According to harmonic transition-state theory on RPBE//rev-vdW-DF2, scission of surface-bound Ru(PF₂)(PF₃) into surface-bound Ru(PF₂) and PF₃ on Ru(0001) has a decadic logarithm of the forward rate coefficient in s⁻¹ at 200 °C of 10.7, a decadic logarithm of the forward rate coefficient in s⁻¹ at 300 °C of 11.1, a decadic logarithm of the forward rate coefficient in s⁻¹ at 400 °C of 11.3 and a common logarithm of the rate constant of the back reaction in s⁻¹ per site, at 300 °C and unit coverages of 10.1.

At the HSE06 on r²SCAN geometries level, the 30° Shockley partial dislocation in germanium in Fd-3m, no. 227 (Burgers vector 1/6⟨112⟩, line along ⟨110⟩, glide plane (111), core structure: glide set, with its core atoms paired along the line, dipole array with cores 19 Å apart) (remark: not checked against measurements) shows an E_core + Eel + ESF per unit length of dislocation of 0.382 eV/Å.

At the ωB97M-V//ωB97X-D3(BJ) level, the gas-phase ion-pair formation e⁻ + AlMeEt → AlEt⁺ + CH3⁻ + e⁻ (remark: not checked against measurements) shows a 0 K thermochemical limit for the reaction of 9.19 eV.

At the HSE06 (relaxed in HSE06) level, O interstitial in amorphous In-Ga-Zn-O (In:Ga:Zn = 1:3:6) (at a site where it rests at charge 0 as a peroxide ion, with O bonded to Zn at 1.97 Å, In at 2.19 Å, and O bonded to Ga at 1.86 Å, Zn at 2.13 Å, Zn at 2.23 Å) (remark: a learned potential made the glass; not checked against measurements, and a related check on crystals missed; the RPA puts such levels lower in energy; one site in one model) shows a (0/2−) CTL below the CBM of 1.27 eV.

At the HSE06 + transition-state theory with a kT/h prefactor level, an N DB with two Si back bonds near the Si₃N₄/(001) Si interface (1.6 Å into the amorphous Si3N4 from interface 1, total charge +1, reaction: N-H + H in a bond of the channel → bare N + H2) (remark: one path at one site in one model; the atom ends bonded to another, not bare; not checked against measurements) shows a log10 of the reverse-reaction rate per second with zero-point vibrational energy correction, 125 °C of -2.6 and a log10 of the reverse-reaction rate per second with zero-point vibrational energy correction, 400 °C of 4.0.

At the B2GP-PLYP-D3(BJ)//ωB97X-D3(BJ) level, the gas-phase ion-pair formation e⁻ + HfCl3(OMe) → HfCl2(OMe)⁺ + Cl⁻ + e⁻ (remark: not checked against measurements) shows a 0 K thermochemical limit for the reaction of 8.90 eV.

According to B2GP-PLYP-D3(BJ)//ωB97X-D3(BJ), gaseous NH⁺ (doublet, cation of: imidogen) (remark: a ground state's spin is unsure) has a quartet–doublet electronic energy gap (EQ − ED) of 0.02 eV.

At the HSE06 level, As on Hf's site in monoclinic HfO2 in P21/c (charge -2, spin 1/2, about C1 symmetry, nucleus: Hf with 7 O at 1.96 to 2.27 Å, 3.29 Å from the atom with the most spin) (remark: this charge is never the stable one; the isotropic part lacks core polarization) shows a ¹⁷⁷Hf Fermi contact hyperfine interaction of 5.29 MHz and a ¹⁷⁷Hf anisotropic hyperfine parameter b (A∥ = a + 2b) of 0.89 MHz.

According to ωB97M-V/SMD//B3LYP-D4 with 12 explicit outer waters plus a DLPNO-CCSD(T) correction found without them, [SiO(OH)₃]⁻ + C₂H₂O₄ = [Si(C₂O₄)(OH)₃]⁻ + H₂O (aqueous) (ligand, in any protonation state: oxalate) (remark: not checked against measurements, and ωB97M-V/SMD's mean absolute error on binding constants is 1.8 log units) has a log_10 K (25 °C) of 5.2.

At the r2SCAN level, a single interstitial Ta atom in a-TiSi (initial guess: largest voids, structure relaxed, mean across sites) (remark: this method missed its lab check; a learned potential made the glass; single hops understate the barrier to diffusion) shows a lowest hopping barrier (single jump) of 1.40 eV and a dissolution energy at the saddle point of the lowest-barrier hop, relative to bulk Ta of 1.20 eV.

According to r²SCAN-D4/SMD//B3LYP-D4, OH⁻-mediated Si–N bond breaking in the Si(NH₂)₂F-NHSiH₃ cluster model of silicon nitride in water (2 added explicit waters, c(etchant) = 1 mol/L, associative path instead of the lowest path located) (remark: this method missed its lab check; ωB97M-V's Si-N barriers are far below those from measured etch rates) has a free energy of activation ΔG_act (25 °C, max. rise from reactants or any prior minimum) of 46.5 kJ mol⁻¹.

At the transition-state theory on rev-vdW-DF2//r²SCAN+rVV10 level, the reaction O-H* + Mo(PhEt)2 → O-Mo(PhEt)(PhEt·H)* (Mo(PhEt)2 = bis(ethylbenzene)molybdenum) at a full inhibitor layer of (dimethylamino)trimethylsilane (bound by SiMe3(NMe2) + H* → SiC3H9* + C2H7N; 2.8 per nm²) on amorphous SiO₂ surface with an OH density of 4.1 nm⁻² (1.45 nm² supercell, gas pressure 10 Pa) (remark: not checked against measurements; a spectator ligand has slipped on or left its metal; an unconfirmed saddle; one patch of a glass that a learned potential made; the product can fall back, so it assumes a further step that takes 1 s; the slab has a lower form; with estimated vibrations) shows a log10 of the net rate per site in s⁻¹ at 150 °C, ignoring competing reactions of -48.9, a log10 of the net rate per site in s⁻¹ at 250 °C, ignoring competing reactions of -42.6 and a log10 of the net rate per site in s⁻¹ at 350 °C, ignoring competing reactions of -38.3.

At the optB88-vdW//r²SCAN+rVV10 level, a full inhibitor layer of (dimethylamino)trimethylsilane (bound by SiMe3(NMe2) → SiC5H14N* + ½ H2) on Cu(110) (clean surface) (lateral cell area 1.08 nm², 1.9 molecules per square nanometre) (remark: r2SCAN+rVV10 missed its lab check on layers' densities and losses) shows a total reaction energy of the layer divided by its number of molecules of -0.62 eV and an energy change on re-adsorption of the most loosely bound inhibitor molecule of -0.61 eV.

At the ωB97M-V//ωB97X-D3(BJ) level, gaseous SnH(NHMe2) (name: (dimethylamine)hydridotin) (remark: not checked against measurements) shows an AEA to a weakly bound anionic complex of fragments of 0.54 eV.

According to PBEsol, the amorphous phase of TaSi₂ (formed by rapid cooling of the melt) (remark: a learned potential made the glass) has a density d of 8.57 g/cm^3 and a volume change from the P6222 crystal with as many atoms (uncertain by 0.5 points or more) of 7 %.

At the transition-state theory on rev-vdW-DF2//r²SCAN+rVV10 level, the etch step (*Si)2SiCl2 + HCl(g) → (*Si)SiCl3 + *SiH (HCl breaking the Si-Si back bond; once the site has reacted with 1 HCl) on (2×1)-reconstructed Si(100) carrying one Cl on every dimer atom (in-plane supercell area: 1.18 nm2) (remark: r2SCAN+rVV10 missed its lab check on barriers; includes the strain of a crowded layer) shows a base-10 logarithm of the forward rate per unoccupied site in s⁻¹, from the gas at 1 Torr, 25 °C of -21.1, a base-10 logarithm of the forward rate per unoccupied site in s⁻¹, from the gas at 1 Torr, 250 °C of -11.0, a base-10 logarithm of the forward rate per unoccupied site in s⁻¹, from the gas at 1 Torr, 600 °C of -5.5, a log10 of the rate constant (s⁻¹) from the adsorbed state at 25 °C of -15.4 and a log10 of the rate constant (s⁻¹) from the adsorbed state at 250 °C of -4.3.

At the rev-vdW-DF2 level, WS₂ (2H, freestanding monolayer, 4% biaxial tension) with C in place of one S atom (remark: not checked against measurements) shows a formation energy when neutral (from graphite and α-S) of 3.62 eV.

At the r²SCAN with semicore states level, an O atom (bonded to 1 In and 2 Ga at 1.86 to 2.17 Å) in amorphous oxide with a metal composition of In:Ga:Zn = 3:1:2 (sample 1, generated by quenching, no defect introduced) (remark: such values missed their lab check; a learned potential made the glass) shows a ¹⁷O quadrupolar coupling constant C_Q of 6.40 MHz.

At the r²SCAN+rVV10 level, oxygen vacancy near the Al₂O₃/Ge(001) interface (0.4 Å into the amorphous Al2O3 from interface 1, the upper (001) face of Ge against Al2O3, total charge 0, reaction: among the atoms of the O vacancy + H2, a step that breaks Ge-H, Ge-H and Al-O and forms Ge-H, Ge-H, Ge-O, O-Al, Al-O and Al-H) (remark: one path at one site in one model; a more direct path may be much lower; not checked against measurements) shows a relative energy of the transition state (zero: separated neutral site and H₂ gas molecule) of 1.55 eV.

At the HSE06 level, ScAg4 in I4/m (r2SCAN structure) shows a specific Sharvin conductance, (001) plane of 0.449 ×10¹⁵ S/m², a specific Sharvin conductance, (100) plane of 0.441 ×10¹⁵ S/m², a specific Sharvin conductance, (110) plane of 0.468 ×10¹⁵ S/m², a specific Sharvin conductance, (101) plane of 0.480 ×10¹⁵ S/m² and a specific Sharvin conductance, (111) plane of 0.495 ×10¹⁵ S/m².

At the rev-vdW-DF2 level, the reaction cyclo[CH2CH2CH2CH2CH2CH]* → cyclo[CH2CH2CH2CH2CHCH]* + H* on Mo/N-terminated β-Mo2N(001) (remark: not checked against measurements) shows a reaction energy at infinite separation of the adsorbed species of -0.26 eV.

According to r²SCAN-D4//ωB97X-D3(BJ), the gas-phase dissociative ionization e⁻ + GeCl3(NEt2) → GeCl3⁺ + NEt2 + 2 e⁻ (remark: not checked against measurements) has a 0 K thermochemical limit for the reaction of 11.31 eV.

According to LC-ωPBE-D3(BJ)/SMD//B3LYP-D4, the aqueous cleavage of the Si-O bond of Si(OSi(OH)3)(OH)2-OSi(OH)3 (a cluster model of SiO2) by water (extra explicit H2O: 3, medium: pure water, mechanism: associative) (remark: this method missed its lab check) has a free energy of activation ΔG_act (25 °C, max. rise from reactants or any prior minimum) of 79.6 kJ mol⁻¹ and a log10 k (Eyring, per bond, k in s⁻¹, 25 °C, pure water) of -1.2.

According to G0W0 from r²SCAN + r²SCAN relaxation energies, interstitial Ni (Niᵢ) in Al₃N₄Y in Cm, no. 8 (ordered phase of the alloy) (remark: a lower state may be missing; less sure for a partly filled d or f shell; the host's gap may be too narrow; not converged with the cell's size; not checked against measurements) has a (+/0) CTL above the VBM of 2.12 eV.